Ga-Zn-O in the amorphous phase (Ga:Zn at. ratio 1:2), O atom (bonded to 5 Zn; to 4 Zn without the defect; 3.34 Å from the defect) at interstitial H (charge -1; as a hydroxyl; nearest metals Zn at 2.4 Å, Zn at 2.6 Å, Zn at 2.6 Å, Zn at 2.6 Å and Zn at 2.7 Å)
functional: r2SCAN
remark: such values missed their lab check; a learned potential made the glass; metals trap two of the electrons, and in HSE06 such forms are almost never as stable as charge +1; includes a lasting rearrangement of the glass
quadrupole coupling C_Q of ¹⁷O: -4.18 MHz
field-gradient asymmetry η: 0.10

O vacancy plus H close to the interface between Al2O3 and the (110) face of In0.5Ga0.5As, 0.3 Å into the amorphous Al2O3 from interface 1, the upper (110) face of In0.5Ga0.5As against Al2O3
functional: HSE06
remark: one site in one model; includes a wider rearrangement of the stack; the passivant doesn't stay bonded at the defect; its depth differs with its charge; not checked against measurements
passivation reaction energy (negative if exothermic) exchanging atoms with H2 molecules (Fermi level at mid-gap of In0.5Ga0.5As): -0.42 eV

amorphous Ta2O5 between TiN(001) electrodes with 5.2 more O per nm², Ti atom (bonded to 5 N at 1.93 to 2.13 Å; 2.2 Å from the defect's centre; in the electrode's outer plane) at an O vacancy (1.9 Å into the amorphous Ta2O5 from the electrode's outer plane) in a stack
functional: r2SCAN ΔSCF
remark: atoms' shifts narrowly missed their lab check; one small model of the interface; a lower structure may be missing
core-level Ti 2p binding-energy shift (relative to the same atom without the defect): -0.35 eV

dmap adsorbed on Al-terminated Ni2Al3(10-11), dmap: 1-dimethylamino-2-propoxide
functional: r2SCAN+rVV10//rev-vdW-DF2
remark: the same calculation in rev-vdW-DF2 missed its lab check
formation energy (against CH4(g), H2O(g), NH3(g) and H2(g)): 2.32 eV

zero-bias MIM junction of FE Hf0.5Zr0.5O2(001) (Pca2_1) with Mo(110) on both sides, 8 cation planes thick, ordered alloy, bcc Mo strained to fit the film, abrupt single-domain model, polarization counted from cubic fluorite, with Hf in place of all the outermost cations at its top interface, polarized toward the top interface
functional: r2SCAN+rVV10
remark: not checked against measurements
out-of-plane zero-field polarization of the structure in the film's middle (counted from cubic fluorite): 54.1 μC/cm²
electric displacement field in the film's middle: 53.9 μC/cm²
out-of-plane strain in the film's middle (relative to the bulk at the same in-plane lattice): 0.0 %
mean out-of-plane polar cation-anion offset in the bulk: 0.29 Å

HfZrO4 [#7], Hf-site W, polar orthorhombic phase, Hf and Zr in alternate (001) planes, charge +1, spin 1/2, about C1 symmetry, nucleus: O with 1 W at 1.93 Å, 1 Hf at 2.23 Å and 1 Zr at 2.24 Å, 1.93 Å from the atom with the most spin
functional: r2SCAN on HSE06 geometries
quadrupole coupling eQVzz/h of ¹⁷O: 3.85 MHz
net spin on the atom (in its Voronoi cell): 0.061 electrons

SiH(CH3)3 adsorbed on Pt(111)
functional: r2SCAN+rVV10//rev-vdW-DF2
remark: the same calculation in rev-vdW-DF2 missed its lab check
adsorption energy (negative if bound): -0.66 eV
formation energy (against CH4(g), SiH4(g) and H2(g)): 0.08 eV

the reaction Si3H8* → SiH3SiHSiH3* + H* on Ru/Si-terminated CsCl-type RuSi(110) precovered with 7.2 Cl per nm², 0.97 nm² cell
functional: optB88-vdW//rev-vdW-DF2
remark: not checked against measurements; the surface itself rearranges; the layer rearranges into a higher form than its reference, and a lower one may exist; it may split as it lands; an adsorbate has partly split; an adsorbed state may be short-lived
reaction energy (each species adsorbed separately): 0.21 eV

monoclinic Ga2O3, vacant Ga site next to O-site S, on the Ga site with 4 O neighbours at a mean 1.84 Å and the O site with 3 Ga neighbours at a mean 1.87 Å, net spin 1 μB at charge +2 and 0 μB at charge +1, in a metastable form at charge +1
functional: r2SCAN
remark: it has rearranged away from the named sites; one charge is never the lowest (negative U); the same atoms are lower as another defect; such values missed their lab check
relaxation energy (charge +2, from the geometry of charge +1): 1.43 eV
Huang Rhys factor (charge +2, from the geometry of charge +1): 54
effective phonon energy (charge +2, along the +2/+1 configuration coordinate): 23 meV
effective phonon energy (charge +1, along the +2/+1 configuration coordinate): 27 meV

corundum (Al2O3), Al-site Zr next to Al-site C, charge -1, spin 1/2, about C1 symmetry, nucleus: O with 3 Al at 1.76 to 1.84 Å, 2.49 Å from the atom with the most spin
functional: HSE06
remark: this charge is never the stable one
net p spin on the atom (in its PAW sphere): 0.033 electrons

C [#227], substitutional Zn impurity, charge 0, spin 1, about C2v symmetry, nucleus: C with 3 C at 1.48 to 1.51 Å and 1 Zn at 1.78 Å, 2.94 Å from the atom with the most spin, mean of 2 alike
functional: DD-PBE0 on HSE06 geometries
isotropic ¹³C hyperfine coupling a: 7.37 MHz
axial ¹³C hyperfine coupling b (A∥ = a + 2b): 8.07 MHz
net spin on the atom (in its Voronoi cell): 0.132 electrons

gaseous BCl2(NEtMe), name: dichloro(ethylmethylamino)borane
functional: binary-encounter-Bethe (BEB) theory on G0W0 levels//ωB97X-D3(BJ)
remark: not checked against measurements
electron-impact ionization rate coefficient (Maxwellian electrons, kT = 2 eV): 3.4e-16 m³/s
electron-impact ionization rate coefficient (Maxwellian electrons, kT = 3 eV): 3.2e-15 m³/s
electron-impact ionization rate coefficient (Maxwellian electrons, kT = 5 eV): 2.3e-14 m³/s
electron-impact ionization rate coefficient (Maxwellian electrons, kT = 10 eV): 1.3e-13 m³/s

wurtzite-structure CdSe (P6₃mc) with an Cl concentration of 1.1×10²¹ cm⁻³, i.e. 6.25% of the Se replaced, periodic array of neutral dopants, at the undoped r2SCAN+rVV10 lattice, no spin-orbit coupling
functional: HSE06 on r2SCAN geometries
remark: not checked against measurements
Fermi level above the conduction band edge (undoped host with as many electrons in rigid bands): 1.535 eV
density of states at the Fermi level (undoped host with as many electrons in rigid bands): 2e+21 per eV per cm³

2H-WS2, vacant W site, net spin 2 μB at charge -2 and 1 μB at charge -3
functional: HSE06
remark: the spin is unsure; an unsure charge correction; such values missed their lab check
relaxation energy (charge -2, from the geometry of charge -3): 0.07 eV
Huang Rhys factor (charge -2, from the geometry of charge -3): 4.4
effective phonon energy (charge -2, along the -2/-3 configuration coordinate): 17 meV
relaxation energy (charge -3, from the geometry of charge -2): 0.06 eV
Huang Rhys factor (charge -3, from the geometry of charge -2): 3.6
effective phonon energy (charge -3, along the -2/-3 configuration coordinate): 16 meV

SiO2(0001) (α-quartz, 9.7 geminal silanols/nm²), C atom (in C6H20AlN3; bonded to 3 H and N; C-N 1.45 Å) of reacted Al(NMe2)3 (turned into C6H20AlN3 (with H2 from the slab, on O)), coverage 0.70 per nm²
functional: r2SCAN+rVV10
remark: other products may be lower
shortest bond length C-H: 1.09 Å
longest bond length C-H: 1.10 Å
height above the adsorbate-free surface's top heavy atom: 2.2 Å

wurtzite GaN [#186], Ga-site Li next to Ga-site B, net spin 1 μB at charge -1 and 0 μB at charge -2
functional: HISS
mass-weighted displacement ΔQ between the charge states (-1/-2): 1.80 amu^½ Å
largest displacement of an atom between the charge states (-1/-2): 0.27 Å